Calculated properties

According to r2SCAN+D4, AuSeCl (P21/c) has a magnetic moment of 0.00 μB/atom.
According to r2SCAN meta-GGA, LuScS2 (I41/amd) has a magnetic moment of 0.00 μB/atom.
According to r2SCAN+rVV10, Li4Br3Cl (I-42m) has a mean atomic volume of 23.3 Å^3/atom.
According to r2SCAN meta-GGA, L21 Pd2ZrAl has a mean atomic volume of 16.6 Å^3/atom.
At the G0W0 from r2SCAN level, potassium monouranate (I4/mmm) shows a calculated G₀W₀ quasiparticle band gap of 5.00 eV.
According to r2SCAN meta-GGA, CaPd3P (P4/nmm) has a mean atomic volume of 17.6 Å^3/atom.
At the r2SCAN+rVV10 level, Zn2AlAsSe2 (Imm2) shows an ε_static (polaron model input) of 9.8.
According to r2SCAN meta-GGA, HgSn4Se4 (I-42m) has a mean atomic volume of 34.7 Å^3/atom.
According to r2SCAN meta-GGA, jalpaite Ag3CuS2 has a formation enthalpy of -0.13 eV/atom.
According to linear response in r2SCAN, LiY2MgRh8 (P-4m2) has an electron-phonon coupling parameter λel-ph of 0.94.
At the r2SCAN meta-GGA level, MoTc2Ge (Fm-3m) shows a magnetic moment of 0.00 μB/atom.
At the r2SCAN meta-GGA level, CaScTcH6 (F-43m) shows a mean atomic volume of 9.2 Å^3/atom.
According to r2SCAN+rVV10, Rb2ZrAs2 (Ibam) has a magnetic moment of 0.00 μB/atom.
At the r2SCAN meta-GGA level, Ti2TcB2 (P4/mbm) shows a mean atomic volume of 11.1 Å^3/atom.
At the r2SCAN meta-GGA level, Li6Ir7Al16 (Fm-3m) shows a magnetic moment of 0.00 μB/atom.
According to r2SCAN meta-GGA, alpha-copper(I) gallium oxide has a largest principal effective mass of holes of 4.573 m_0 and a VB1–VB2 splitting at the VBM of 1.00 eV.
According to r2SCAN+rVV10, HfSn2S6 (P-3m1) has an effective mass of electrons of 0.58 m_0.
According to r2SCAN+rVV10, TlFeO2 (I-42d) has a mean atomic volume of 16.1 Å^3/atom.
According to r2SCAN+rVV10, CsZnPS4 (P4/n) has a formation enthalpy of -0.85 eV/atom.
At the r2SCAN+rVV10 level, BeAl2Se4 (Fd-3m) shows a static dielectric constant ε0 of 11.4.
According to DD-RSH-CAM with spin-orbit coupling, NaHSe (P21/m) has a calculated VBM–CBM gap of 4.64 eV.
At the DD-RSH-CAM level, cubic perovskite potassium calcium trichloride shows a calculated minimum direct energy gap less the fundamental gap with the dielectric-dependent range-separated hybrid DD-RSH-CAM of 0.32 eV.
According to r2SCAN meta-GGA, MgCo2B2 (I4/mmm) has an intrinsic resistivity at 300 K of 10.9 micro-ohm cm.
At the r2SCAN meta-GGA level, NaSbSe2 (C2/c) shows a magnetic moment of 0.00 μB/atom.